Simulation summary

Calculations on the (010) surface of Ba2AlSiP (P21/m) (13.0 Å film) with DFT (r2SCAN) yield an ionization energy of 2.92 eV.
With r²SCAN+rVV10, we obtain for Nb_Ru in rhombohedral Sr₃CoRuO₆ (#167) (1 in 4) (remark: doubtful: the run may have ended in a false, metastable or unconverged electronic or spin state) a theoretical gap between filled and empty levels of 0.044 eV.
With rev-vdW-DF2, we obtain for monoclinic InBiSb₂Ga₂Te₉ (#8) (remark: doubtful: the average over energy may be far from the value at the Fermi level itself, and can even change the other way) a density of states within about 0.4 eV of the Fermi level of 0.381 states/eV per atom.
With hybrid DFT (HSE06), we obtain for monoclinic ordered GeMgSeS₀.₅Te₀.₅ (#8) a volume of 22.7 Å³ per atom.
Calculations on Vac_V⁰ in rhombohedral Ta₂V₃Ni (#166) (24-atom cell, from the pure elements) with DFT (r2SCAN) yield a formation energy of 2.51 eV.
With DFT (r2SCAN), we obtain for Sr2PtNSb (P4/mmm) a density of states within about 0.4 eV of the Fermi level of 0.263 states/eV per atom.
With hybrid DFT (HSE06), we obtain for the (110) surface of RuPtP (F-43m) (7.8 Å film) a theoretical band gap of 0.00 eV.
Calculations on tetragonal SrHN(1 1 0) (#107) (10.6 Å film) with DFT (r2SCAN) yield an ionization energy of 2.37 eV.
Calculations on orthorhombic ZrTa₂N₄ (#63) with DFT (r2SCAN) yield a lattice constant a of 3.026 Å, a lattice constant b of 10.08 Å and a lattice constant c of 10.27 Å.
With hybrid DFT (HSE06), we obtain for Pb_Si (site 3 of 3) in hexagonal Mg₉Si₅ (#176) (1 in 10) a density of states within about 0.4 eV of the Fermi level of 0.066 states/eV per atom.
Calculations on a neutral Cu vacancy (next to 4 Al and 8 Pt) in Pt3Cu2Al3 (P4mm) (32-atom cell, from the pure elements) with MACE-MPA-0 (machine-learned potential) yield a formation energy of 0.73 eV.
With HISS, we obtain for trigonal Pt₂Pd₇(112̄0) (#162) (9.5 Å film) a density of states within about 0.2 eV of the Fermi level of 0.925 states/eV per atom.
Calculations on P_Te (site 1 of 2) in monoclinic ordered AgGaS₀.₅Te₁.₅ (#5) (1 in 12) with DFT (LDA) (remark: doubtful: the moment doesn't fit the electron count, so bands are partly filled on this k-mesh) yield a theoretical widest gap near the Fermi level of 0.289 eV and a theoretical gap between filled and empty levels of 0.000 eV.
With SCAN, we obtain for V_O⁰ (next to 1 Al) in monoclinic ordered MgIn₀.₅Al₁.₅O₄ (#12) (28-atom cell, from the pure elements) (remark: doubtful: it includes the strain energy of another functional's geometry) a formation energy of 5.71 eV.
With HISS, we obtain for trigonal BaNbRhO₆(112̄0) (#149) (7.9 Å film) a largest spin moment on one atom of 0.415 μB.
With optPBE-vdW, we obtain for V_Rh⁰ in cubic Nb₃Rh (#225) (32-atom cell) a density of states within about 0.4 eV of the Fermi level of 0.751 states/eV per atom.
With r²SCAN+SOC, we obtain for the (10-10) surface of Hf3C2N (P-3m1) (11.2 Å film) (remark: doubtful: it includes the strain energy of another functional's geometry) a surface energy of 4.08 J/m².
With DFT (LDA), we obtain for a 2D form of monoclinic CoFCl (#11) (1 layer) a largest spin moment on one atom of 2.499 μB.
With GAM, we obtain for ε-nickel nitride(112̄0) (6.8 Å film) a theoretical band gap of 0.00 eV.
With PET-OMat-S (machine-learned potential), we obtain for As_Sb⁰ (site 5 of 5) in monoclinic Al₆AsSb₅ (#8) (48-atom cell, from the pure elements) a formation energy of -0.52 eV.
With OFR2, we obtain for Pd_Ga⁰ in tetragonal SrMgPd₂Ga (#119) (25-atom cell) a density of states within about 0.4 eV of the Fermi level of 0.430 states/eV per atom.
Calculations on tetragonal CsTl₂NbTe₄(1 0 0) (#121) (12.3 Å film) with hybrid DFT (HSE06) yield a surface energy of 0.12 J/m².
With BEEF-vdW, we obtain for orthorhombic Zr₃SiC (#63) a density of states within about 0.4 eV of the Fermi level of 0.650 states/eV per atom.
Calculations on hexagonal BaPdAs(112̄0) (#187) (4.3 Å film) with TM (remark: doubtful: it includes the strain energy of another functional's geometry) yield a surface energy of 0.94 J/m².
With B3PW91, we obtain for Cr substituting for Nb in Ba3SrNb2O9 (P-3m1) (1 in 4) a theoretical widest gap near the Fermi level of 2.542 eV, a theoretical gap between filled and empty levels of 2.542 eV, a net spin moment of the cell of 1 μB and a largest spin moment on one atom of 1.007 μB.
Calculations on V_Ge⁰ in cubic W₃Ge (#223) (32-atom cell) with DFT (r2SCAN) yield a mean outward shift of the defect site's first shell of neighbours of -0.062 Å and a largest shift of a host atom of 0.066 Å.
With vdW-DF-C09, we obtain for Rh4NiPdZn6 (I4/mmm) (remark: doubtful: it includes the strain energy of another functional's geometry) an energy of mixing from Rh2PdZn3 and Rh2NiZn3 in the P4/mmm structure of 10.06 meV/atom.
Calculations on cubic MgPtAgGa(1 1 0) (#216) (8.9 Å film) with hybrid DFT (HSE06) yield a density of states within about 0.2 eV of the Fermi level of 0.314 states/eV per atom.
With MACE-MPA-0 (machine-learned potential), we obtain for V_Ga⁰ in hexagonal Hf₆CuGa₂ (#189) (27-atom cell, from the pure elements) a formation energy of 2.78 eV.
Calculations on monoclinic ordered InAs₀.₅Sb₀.₅ (#12) with DFT (PBEsol) yield a density of states within about 0.2 eV of the Fermi level of 0.513 states/eV per atom.
Calculations on the (101) surface of Zr2Sn (I4/mmm) (13.8 Å film) with DFT (r2SCAN) yield a surface energy of 1.79 J/m².
Calculations on triclinic GaAl₅GeBN₈ (#1) (close pair) with DFT (PBEsol) (remark: doubtful) yield an interaction energy of the pair (negative for attraction) of -0.641 eV.